Crystal & Space group & Case & Functional & Remark & Result \\
\hline
ZrPt$_2$S$_2$Se$_4$ & P3m1 & As substituting for S (next to 3 Pt), 12.5% As doping & OFR2 & - & DOS within ~0.4 eV of E$_F$ 0.160 states/eV per atom \\
L1₂-ordered Pt$_3$Ag & - & Li substituting for Pt, 16.7% Li doping & DFT-LDA & - & DOS within ~0.4 eV of E$_F$ 0.700 states/eV per atom \\
Zn3GaO4 & I-42m & neutral Zn-on-Ga antisite, 32-atom cell & HSE & - & DOS within ~0.4 eV of E$_F$ 0.077 states/eV per atom \\
In$_2$Al$_2$N$_3$Sb & Pm & - & HSE & - & DOS within ~0.4 eV of E$_F$ 0.105 states/eV per atom \\
TiCo$_2$Al$_2$ & I4/mmm & neutral H at an interstitial site, 25-site supercell & HSE & - & DOS within ~0.4 eV of E$_F$ 0.389 states/eV per atom; spin polarization near the Fermi level -14.28 %; maximum spin magnetic moment on a single atom 1.807 Bohr magnetons \\
Ti4In2CO & P-3m1 & N substituting for C, 1 in 4 & mBEEF & - & DOS within ~0.4 eV of E$_F$ 0.555 states/eV per atom \\
Ti3Ni & Imm2 & - & GGA-PBEsol & - & DOS within ~0.4 eV of E$_F$ 1.183 states/eV per atom \\
AgCuAl$_3$ & I4mm & neutral missing Cu atom, 45-site supercell & HSE & doubtful & DOS within ~0.4 eV of E$_F$ 0.291 states/eV per atom \\
W$_4$CoCuAl$_{10}$ & P4/mmm & Re substituting for W (next to 8 Al and 4 Cu), 25% Re doping & GGA-PBEsol & - & DOS within ~0.4 eV of E$_F$ 0.423 states/eV per atom; spin polarization near the Fermi level -21.83 %; net spin magnetization integrated over the cell 1.707 Bohr magnetons; maximum spin magnetic moment on a single atom 1.127 Bohr magnetons \\
ordered Ba$_{0.5}$Sr$_{2.5}$Mg$_2$ & P4/mmm & neutral native Sr interstitial, 40-site supercell & TM & - & DOS within ~0.4 eV of E$_F$ 1.048 states/eV per atom \\
Ti$_3$Cu$_2$O & P4$_1$32 & Ni substituting for Cu, 1 of 8 replaced & HSE & - & DOS within ~0.4 eV of E$_F$ 0.682 states/eV per atom \\
HfTiAsP & P-6m2 & - & HSE & - & DOS within ~0.4 eV of E$_F$ 0.260 states/eV per atom \\